1. double perovskite Ba2MnO6W(100) slab, outermost layer a half-occupied layer of Ba, subsurface O, from the bulk band edges: r2SCAN+U E_vac − E_VBM 2.97 eV
2. double perovskite Ca2FeO6Os(10-1) slab, outermost layer a half-occupied layer of O, subsurface a half-occupied layer of O, O, Ca2FeOs, O, 2 O, 2 O and O, from the bulk band edges: HSE06 hybrid DFT E_vac − E_VBM 5.81 eV
3. Sc2O2(SeO3) (space group P21/c), (21-1) surface, ending in OSe (out of Sc2OSe) over O, half a plane of O, half a plane of O, O, 2 O, O, 2 Sc (out of Sc2OSe) and Sc2OSe, from the bulk band edges: HSE06 hybrid DFT E_vac − E_VBM 7.62 eV
4. CuCo4GaS8 (space group F-43m), (110) surface, ending in half a plane of S over CuCo2GaS4, from the bulk band edges: r2SCAN meta-GGA E_vac − E_VBM 6.23 eV
5. NiSO4 (space group Cmcm), (112) surface, ending in O over O, from the bulk band edges: r2SCAN+U E_vac − E_VBM 8.32 eV
6. CuFe4NiO8(100) slab (space group C2/m), outermost layer a half-occupied layer of Fe2O2, subsurface O, from the bulk band edges: r2SCAN+U E_vac − E_VBM 7.20 eV
7. Na2CuV2O4F6·2H2O(100) slab (space group P21/c), outermost layer F, subsurface Na, from the bulk band edges: HSE06 hybrid DFT E_vac − E_VBM 8.20 eV
8. Hg2ZnTe3 (space group Cc), (010) surface, ending in Te over HgZnTe, from the bulk band edges: HSE06 hybrid DFT E_vac − E_VBM 5.31 eV
9. Ge3La4S12(10-10) slab (space group R3c), outermost layer Ge, subsurface LaS, from the bulk band edges: HSE06 hybrid DFT E_vac − E_VBM 5.78 eV
10. C6H6CuN5(011) slab (space group Pmmn), outermost layer 3 H (out of CuH5), subsurface C, N (out of C2NH), C, C2H (out of C2NH), 2 N, N, a half-occupied layer of C, CuH2 (out of CuH5) and C, from the bulk band edges: r2SCAN+rVV10 E_vac − E_VBM 3.90 eV
11. Be2SnGeP4 (space group I-4), (101) surface, ending in P over Be, from the bulk band edges: r2SCAN meta-GGA E_vac − E_VBM 5.44 eV
12. CaAlSiH (space group P3m1), (10-10) surface, ending in Ca over Si, from the bulk band edges: HSE06 hybrid DFT E_vac − E_VBM 2.69 eV
13. CsYP2O7 (space group P21/c), (010) surface, ending in O over O, from the bulk band edges: r2SCAN meta-GGA E_vac − E_VBM 6.01 eV
14. Bi2Si2O7 (space group C2/m), (010) surface, ending in Bi over 2 O, from the bulk band edges: HSE06 hybrid DFT E_vac − E_VBM 6.03 eV
15. rock-salt CaSe(210) slab (space group Fm-3m), outermost layer a half-occupied layer of CaSe, subsurface CaSe, from the bulk band edges: r2SCAN+rVV10 E_vac − E_VBM 5.03 eV
16. PN2H (space group P212121), (010) surface, ending in N over H, from the bulk band edges: r2SCAN meta-GGA E_vac − E_VBM 7.46 eV
17. scheelite GeO4Th(101) slab, outermost layer O, subsurface Ge, from the bulk band edges: r2SCAN meta-GGA E_vac − E_VBM 7.71 eV
18. CuF12Sb2(010) slab (space group P-1), outermost layer 2 F (out of 6 F), subsurface Sb, 4 F (out of 6 F) and Cu, from the bulk band edges: HSE06 hybrid DFT E_vac − E_VBM 11.68 eV
19. Nb2NiO9Sr3(01-12) slab (space group P-3m1), outermost layer a half-occupied layer of O, subsurface SrNbO, from the bulk band edges: HSE06 hybrid DFT E_vac − E_VBM 6.25 eV
20. kukharenkoite-(La) (Ba2C3FLaO9), (013) surface, outermost layer F, subsurface 4 O, from the bulk band edges: r2SCAN meta-GGA E_vac − E_VBM 6.29 eV
21. BeS4Zn3(110) slab (space group I-42m), outermost layer ZnBeS2, subsurface S, from the bulk band edges: HSE06 hybrid DFT E_vac − E_VBM 6.91 eV
22. GaMnS7Y3(10-10) slab (space group P63), outermost layer a half-occupied layer of Mn, subsurface S, from the bulk band edges: r2SCAN meta-GGA E_vac − E_VBM 5.01 eV
23. O6Sr2TiZr(110) slab (space group I4/m), outermost layer O, subsurface ZrTiO2, from the bulk band edges: HSE06 hybrid DFT E_vac − E_VBM 6.83 eV
24. Ga(NH3)F3 (space group Aem2), (100) surface, ending in half a plane of F over H2F, from the bulk band edges: HSE06 hybrid DFT E_vac − E_VBM 10.56 eV